Simulation summary

1. hexagonal LaGa$_2$ intermetallic in P6/mmm: r²SCAN+rVV10 shear modulus 60 GPa, Young's modulus 142 GPa
2. CaFe2O6 in P-31m: r2SCAN meta-GGA net magnetic moment 0.00 μB per atom
3. rhombohedral palladium selenide Pd$_3$Se$_2$ in R32: r²SCAN+rVV10 formation energy -0.30 eV per atom
4. orthorhombic Ca$_3$Pt$_2$Ga$_2$ intermetallic in Pbcm: r2SCAN meta-GGA bulk modulus 68 GPa
5. Sc3Al2B2 in Cmmm: r2SCAN meta-GGA largest atomic moment 0.18 μB, magnetisation 0.00 T, size of the spin polarisation at Fermi level 0.00 %, lead of parallel spins over the best other order -6 meV per magnetic atom
6. rhombohedral cadmium zinc sulfide Cd$_4$ZnS$_5$ in R3m: HSE06 with spin-orbit coupling where it matters, at 300 K density-of-states mass of the holes in HSE06 1.20 mₑ
7. orthorhombic titanium niobium boride TiNbB$_2$ in Amm2: RPA on RPBE's orbitals, for r²SCAN+rVV10's lowest face surface energy by the RPA 2.97 J/m²
8. orthorhombic Ag$_2$GeK$_2$S$_4$ in Fddd: HSE06 hybrid DFT theoretical least direct gap 2.80 eV, theoretical band gap with spin-orbit coupling 2.79 eV